Calculated properties

With OFR2, we obtain for orthorhombic Ta2Nb3Ge (Cmmm) an average DOS within approximately ±0.4 eV of the Fermi level of 0.871 states/eV per atom. With PBEsol, we obtain for a neutral Y vacancy defect (v_{Y}) (3-fold site) in orthorhombic Y5Ir2Sb (Fmmm) (32-atom host supercell) an average DOS within approximately ±0.4 eV of the Fermi level of 0.856 states/eV per atom. With HISS, we obtain for a neutral Cr vacancy defect (v_{Cr}) in tetragonal CrCo2Zn2 (I4/mmm) (25-atom host supercell) an average DOS within approximately ±0.4 eV of the Fermi level of 0.345 states/eV per atom. With TASK, we obtain for tetragonal Sc2VPt9 (P4/mmm) an average DOS within approximately ±0.4 eV of the Fermi level of 0.632 states/eV per atom and a spin polarisation of the electronic states near the Fermi level of 28.58 %. With AM05, we obtain for Sn substituting for Cr (site 1 of 2) in TiCrN2 (P-3m1) (1 in 12) (remark: not the ground state) an average DOS within approximately ±0.4 eV of the Fermi level of 0.573 states/eV per atom, a spin polarisation of the electronic states near the Fermi level of 35.35 %, a total spin moment per cell of 27.68 μ_B and a maximum spin magnetic moment on a single atom of 2.621 μ_B. With r2SCAN, we obtain for hexagonal Sc3InN2 (P63/mmc) an average DOS within approximately ±0.4 eV of the Fermi level of 0.313 states/eV per atom. Calculations on tetragonal Au2CuIn2Sn (P-4m2) with HSE06 yield an average DOS within approximately ±0.4 eV of the Fermi level of 0.313 states/eV per atom. With r2SCAN+D3(BJ), we obtain for 1T-TiTe2 (P-3m1) an average DOS within approximately ±0.4 eV of the Fermi level of 0.458 states/eV per atom.